crystal & symmetry & system & method & remark & result \\
\hline
orthorhombic O$_{7}$TiY$_{2}$ & Immm & - & r2SCAN+rVV10 & - & mean atomic volume 12.4 Å3/atom \\
monoclinic Ba$_{4}$CoFeN$_{4}$ & Cm & - & r2SCAN & - & density 5.76 g/cm^3; formation energy with respect to competing phases 78 meV per atom; crystal binding energy relative to isolated atoms 4.28 eV atom⁻¹ \\
triclinic IrMoO$_{5}$ & P-1 & - & r2SCAN+rVV10 & - & magnetic moment 0.14 μB per atom \\
LiSr2FeN2 & P42/mnm & - & r2SCAN & - & maximum altermagnetic spin splitting 0.26 eV; mean altermagnetic spin-splitting energy ⟨ΔE⟩ 0.062 eV; energy gain of the most stable altermagnetic configuration over the lowest non-altermagnetic one 0.4 meV per magnetic atom \\
NaCu2MnTc4O12 & Immm & - & r2SCAN+U+rVV10 & - & density 6.29 g/cm^3; formation energy with respect to competing phases -6 meV per atom \\
monoclinic ClF$_{3}$ & P2$_{1}$/c & - & r2SCAN & - & magnetic moment 0.00 μB per atom \\
(10-1) monoclinic BrI$_{2}$OTa surface & Cm & - & r2SCAN+rVV10 & - & surface formation energy 0.14 J/m2 \\
trigonal InLaN$_{5}$Sc$_{3}$ & P3 & - & r2SCAN & - & mean atomic volume 13.5 Å3/atom \\
monoclinic Lu$_{2}$NiO$_{4}$ & P2$_{1}$/c & - & r2SCAN+U & - & mean atomic volume 11.7 Å3/atom \\
tetragonal FeIrPd$_{2}$ & P4/mmm & - & r2SCAN & - & density 13.55 g/cm^3; crystal binding energy relative to isolated atoms 5.01 eV atom⁻¹; density of states at the Fermi level 0.901 per eV per atom \\
(10-1) monoclinic CaS$_{4}$Y$_{2}$ surface & P2/m & - & r2SCAN+rVV10 & - & surface formation energy 0.70 J/m2 \\
monoclinic F$_{8}$SbV & C2 & - & r2SCAN+rVV10 & - & mean atomic volume 13.9 Å3/atom \\
Fe2TaAl & Cm & (100) surface & r2SCAN & - & surface formation energy 2.54 J/m2 \\
CaMn2GeN4 & I-42m & - & r2SCAN+U & - & magnetic moment 0.00 μB per atom \\
hexagonal Be$_{5}$C$_{4}$Sc$_{2}$ & P6$_{3}$/mmc & - & HSE06 & - & calculated energy gap 0.42 eV \\
tetragonal O$_{5}$V$_{4}$ & I4/m & - & r2SCAN & - & largest atomic magnetic moment 1.70 μ_B \\
orthorhombic ordered K$_{0.75}$Li$_{0.25}$Ge$_{0.5}$Si$_{0.5}$ & Pnma & - & HSE06 & - & calculated energy gap 1.95 eV \\
NiZrSnO6 & P6322 & - & r2SCAN+U+rVV10 & - & magnetic moment 0.00 μB per atom \\
orthorhombic Al$_{2}$CoMn & Imma & - & r2SCAN & - & density 5.46 g/cm^3; crystal binding energy relative to isolated atoms 4.15 eV atom⁻¹; density of states at the Fermi level 0.312 per eV per atom \\
Zr3Nb4N8 & R3m & - & r2SCAN & - & enthalpy of formation -1.52 eV atom⁻¹ \\
ScIrS3 & C2/m & - & r2SCAN+rVV10 & - & calculated energy gap 1.07 eV \\
tetragonal BeHg$_{3}$Se$_{4}$ & I-42m & - & r2SCAN+rVV10 & - & density 7.59 g/cm^3; formation energy with respect to competing phases 38 meV per atom; crystal binding energy relative to isolated atoms 2.50 eV atom⁻¹ \\
CaNF & P-3m1 & - & r2SCAN & the magnetic order is undecided & largest atomic magnetic moment 0.07 μ_B; net magnetization 0.01 T; spin polarization ratio at the Fermi energy (absolute value) 13 % \\
monoclinic AgGePd$_{3}$ & P2$_{1}$/c & - & r2SCAN & - & calculated energy gap 0.00 eV \\